First-principles data

Q: What does r2SCAN+D3(BJ) give for YSc2InN4 [P2/m, #10] (remark: without LO-TO splitting)?
A: The maximum zone-center phonon frequency (no LO-TO splitting) is 636 1/cm.

Q: What does GGA-PBEsol give for Fe2Mo [P63/mmc, #194] (under biaxial strain of +2% in the (10-10) plane) (remark: doubtful)?
A: The volume is 12.0 Å³/atom.

Task: estimate the GGA-PBEsol result for NiCu7 [C2/m, #12] (under biaxial strain of +1.2% in the (001) plane).
Answer: volume 11.4 Å³/atom

Task: estimate the GGA-PBE result for a 2D sheet of MoZrSe2Te2.
Answer: DOS within ~0.2 eV of EF 0.641 states/eV per atom, spin polarisation near the Fermi level -9.77 % and maximum spin magnetic moment on a single atom 0.233 Bohr magnetons

Q: What does r²SCAN give for Mn2PCl [Cm, #8] (remark: doubtful: it includes the strain energy of another functional's geometry)?
A: The formation energy is -0.23 eV/atom.

Task: estimate the GGA-PBE result for La2PbTiO6 [R-3, #148] (under biaxial strain of +1.2% in the (0001) plane).
Answer: directionally averaged hole effective mass (harmonic mean) 1.024 m₀, E(ε) − E(0) 3.370 meV per atom and average of the two in-plane principal stresses (tension taken as positive) 3.127 GPa

Q: What does SevenNet-l3i5 (machine-learned potential) give for Hg7S6Se [R3m, #160]?
A: The formation energy is -0.15 eV/atom.

Task: estimate the r²SCAN result for CoNi2Si6 [Immm].
Answer: formation energy -0.42 eV/atom

Q: What does r2SCAN+D3(BJ) give for orthorhombic silicon diselenide [Ibam, #72] (under biaxial strain of -1.5% in the (100) plane)?
A: The lattice strain perpendicular to the (100) planes is 0.817 %.

Q: What does revPBE+D3(BJ) give for In3P2Sb [P3m1] (remark: doubtful)?
A: The C44 is 21.47 GPa, the Hill-averaged Poisson ratio is 0.326, the empirically estimated Vickers hardness is 3.321 GPa, the polycrystalline longitudinal sound velocity is 4.080 km s⁻¹, the polycrystalline transverse sound velocity is 2.072 km s⁻¹ and the θD from elastic constants is 226.3 K.

Task: estimate the GGA-PBE result for In2GaAlO6 [P-6m2, #187] (under biaxial strain of +3% in the (11-20) plane).
Answer: lattice parameter a 3.384 Å, lattice parameter c 12.49 Å, D_calc 5.830 g/cm^3, ⟨dNN⟩ 2.007 Å, d_min(In–first shell) 2.214 Å and distance from In to its farthest first-shell neighbor 2.266 Å

Q: What does GGA-PBE give for epsilon-dititanium nitride [P42/mnm, #136]?
A: The DOS within ~0.2 eV of EF is 0.497 states/eV per atom.

Task: estimate the PBE+D3(BJ) result for LiBaBi [P-62m, #189].
Answer: directionally averaged hole effective mass (harmonic mean) 0.151 m₀, isotropic shear modulus μ (Hill approximation) 17.92 GPa, modulus of elasticity (Hill average) 44.61 GPa, C11 41.87 GPa and C12 17.75 GPa

Q: What does GGA-PBE give for cubic gallium phosphide?
A: The Hill-averaged Poisson ratio is 0.229, the empirically estimated Vickers hardness is 7.670 GPa, the polycrystalline longitudinal sound velocity is 6.012 km s⁻¹, the polycrystalline transverse sound velocity is 3.562 km s⁻¹ and the θD from elastic constants is 426.5 K.
As measured, it has a Poisson's ratio of 0.31 (single crystal), a Knoop hardness of 964 kgf/mm² (zincblende), a longitudinal speed of sound of 6.3 km/s, a transverse speed of sound of 3.75 km/s and a Debye temperature of 450 K (zincblende).

Task: estimate the GFN1-xTB (tight binding) result for ZrS2 (zirconium disulfide) [P21/c, #14].
Answer: calculated E_gap 0.76 eV
Measurements on ZrS2 (C6, P-3m1) find a band gap of 1.68 eV (indirect).

Task: estimate the GGA-PBEsol result for Ca2TiSiO6 [Fm-3m, #225].
Answer: calculated smallest direct gap 2.499 eV